TiVB4 (P6/mmm); AM05; D(E) averaged from about 0.2 eV below to about 0.2 eV above E<sub>F</sub>: 0.313 states/eV per atom
SnPd<sub>3</sub>Mg<sub>2</sub> (No. 164); r2SCAN-L; D(E) averaged from about 0.2 eV below to about 0.2 eV above E<sub>F</sub>: 0.353 states/eV per atom
Pt<sub>2</sub>TaSSe<sub>5</sub> (No. 156), (0001)-plane biaxial strain: +1.6%; TM; D(E) averaged from about 0.2 eV below to about 0.2 eV above E<sub>F</sub>: 0.287 states/eV per atom
Nb<sub>3</sub>B<sub>2</sub> (No. 127); AM05; D(E) averaged from about 0.2 eV below to about 0.2 eV above E<sub>F</sub>: 0.290 states/eV per atom
Zr<sub>3</sub>S<sub>5</sub>Te (No. 156), uniaxial [11-20] strain of +3%, laterally clamped; DFT-LDA; D(E) averaged from about 0.2 eV below to about 0.2 eV above E<sub>F</sub>: 0.208 states/eV per atom; strain energy: 7.074 meV/atom; uniaxial tensile stress (negative in compression): 3.415 GPa
Al<sub>5</sub>ZrTaTi (No. 123); WC; D(E) averaged from about 0.2 eV below to about 0.2 eV above E<sub>F</sub>: 0.398 states/eV per atom
Ag<sub>2</sub>La<sub>2</sub>Mg<sub>2</sub>Si<sub>3</sub>Ge (No. 5); HISS; D(E) averaged from about 0.2 eV below to about 0.2 eV above E<sub>F</sub>: 0.318 states/eV per atom
AlIrMo<sub>3</sub>Ti<sub>3</sub> (No. 146); GGA-PBEsol; D(E) averaged from about 0.2 eV below to about 0.2 eV above E<sub>F</sub>: 0.747 states/eV per atom; Voigt–Reuss–Hill shear modulus: 100.8 GPa; Young's modulus (Voigt–Reuss–Hill average): 260.7 GPa; C11: 337.5 GPa; C12: 138.6 GPa; C13: 153.3 GPa
Cd<sub>2</sub>Au<sub>2</sub>La (No. 139); HSE; D(E) averaged from about 0.2 eV below to about 0.2 eV above E<sub>F</sub>: 0.455 states/eV per atom
TiWCoCu (Pmmm), -1% uniaxial strain along [001]; GGA-PBEsol; D(E) averaged from about 0.2 eV below to about 0.2 eV above E<sub>F</sub>: 0.881 states/eV per atom; mean Fermi velocity ⟨v<sub>F</sub>⟩: 3.781 10⁵ m/s; strain energy: 0.636 meV/atom; uniaxial tensile stress (negative in compression): -1.248 GPa
Pt<sub>3</sub>Mg<sub>3</sub>Ge (No. 166); r²SCAN; D(E) averaged from about 0.2 eV below to about 0.2 eV above E<sub>F</sub>: 0.383 states/eV per atom
NbW<sub>2</sub>B<sub>2</sub> (No. 127); DFT-LDA; D(E) averaged from about 0.2 eV below to about 0.2 eV above E<sub>F</sub>: 0.517 states/eV per atom
copper germanium telluride (No. 44), uniaxial [001] strain of -1.5%; r2SCAN+SOC; D(E) averaged from about 0.2 eV below to about 0.2 eV above E<sub>F</sub>: 0.148 states/eV per atom; strain energy: 0.711 meV/atom; uniaxial tensile stress (negative in compression): -0.589 GPa
InTi<sub>3</sub> (No. 139); LDA (VWN); D(E) averaged from about 0.2 eV below to about 0.2 eV above E<sub>F</sub>: 1.007 states/eV per atom; mean Fermi velocity ⟨v<sub>F</sub>⟩: 2.331 10⁵ m/s
CuPt<sub>2</sub>W (No. 123), (100)-plane biaxial strain: -1.5%; rev-vdW-DF2; D(E) averaged from about 0.2 eV below to about 0.2 eV above E<sub>F</sub>: 0.454 states/eV per atom; mean Fermi velocity ⟨v<sub>F</sub>⟩: 5.404 10⁵ m/s; strain energy: 9.000 meV/atom; mean biaxial stress (tension positive): -6.693 GPa
Pd<sub>2</sub>HfMg (No. 225), (111)-plane biaxial strain: +2%; DFT-LDA; D(E) averaged from about 0.2 eV below to about 0.2 eV above E<sub>F</sub>: 0.591 states/eV per atom; mean Fermi velocity ⟨v<sub>F</sub>⟩: 5.931 10⁵ m/s